First-principles data

- clean Cu(111) surface, Br atom (in BrGa; bonded to Ga) of reacted GaBr3 (split into BrGa (on Cu) and 2 × Br (on Cu)), surface concentration Γ = 1.14 nm⁻²: r2SCAN+rVV10 (remark: other products may be lower) Br–Ga bond length 2.26 Å, height along the surface normal, measured from the adsorbate-free slab's topmost heavy atom 4.1 Å